formula  space group  case  functional  result
TaWS4  P-6m2, #187  +1% biaxial strain in the (0001) plane  PBE+D3(BJ)  cell parameter a 3.259 Å; lattice parameter c 12.01 Å; crystal density 7.416 g/cm³; mean nearest-neighbour distance 2.443 Å; shortest S nearest-neighbour distance 2.429 Å; d_max from S to its first coordination shell 2.457 Å
FeCr2Ge2O8  P21/c  -  PBE+U  largest single-site spin moment (m_max) 3.740 μB
BaSrHf2O6  P4/mmm, #123  -2% uniaxial strain along [001]  GGA-PBEsol  mean strain normal to the load axis 0.372 %
Cs4PdNiBi4  C2/m  -  GGA-PBEsol  avg. NN distance at the Bi site (3 neighbors) 2.766 Å
LaLuTa2O8  P2, #3  -  GGA-PBE  hole effective mass (harmonic mean over directions) 3.836 m0
Ga5P4As  Imm2, #44  -  GGA-PBE  lowest zone-centre optic mode frequency (negative when imaginary) 72.63 1/cm
YFe2Cu5Al5  Cm, #8  -  GGA-PBE  largest single-site spin moment (m_max) 1.920 μB
Zr7V  P-6m2, #187  -  PET-OMat-S (machine-learned potential)  Hill shear modulus 21.61 GPa; Young's modulus (Voigt–Reuss–Hill average) 60.19 GPa; elastic tensor component C11 114.9 GPa; elastic tensor component C12 91.48 GPa; elastic tensor component C13 66.71 GPa; elastic tensor component C33 161.7 GPa
TiNbN2  R-3m  -  PET-OMAD-S (machine-learned potential)  mean atomic volume 9.9 Å³/atom
Mn2HgSn  Pmmm, #47  +4.5% biaxial strain in the (100) plane  GGA-PBE  cell parameter a 2.993 Å; cell parameter along the b axis 3.945 Å; lattice parameter c 6.404 Å; crystal density 9.425 g/cm³; mean nearest-neighbour distance 2.943 Å; shortest Sn nearest-neighbour distance 2.937 Å
NbHg  Pmma, #51  on the lattice of NbRh  GGA-PBE  density of states within about 0.2 eV of the Fermi energy 0.758 states/eV per atom; average Fermi velocity 3.644 10⁵ m/s
TiPtSe2Te2  P-3m1, #164  at 2 GPa  LDA  magnetization M 0.01 μB per atom
NaCuH2Se2  C2, #5  -  HSE03  theoretical lowest direct bandgap 3.203 eV
t-Se  -  -0.8% uniaxial strain along [11-20]  PBE+D3(BJ)  mean strain normal to the load axis 0.182 %
Ga3AlP4  Cm, #8  +2% biaxial strain in the (010) plane  PBEsol+D3(BJ)  theoretical lowest direct bandgap 1.530 eV
Sc2TiS4Cl2  I4/mmm, #139  -  GGA-PBE  crystal density 2.154 g/cm³; mean nearest-neighbour distance 2.428 Å; cell parameter a 7.157 Å; lattice parameter c 10.14 Å; avg. NN distance at the Ti site (4 neighbors) 2.343 Å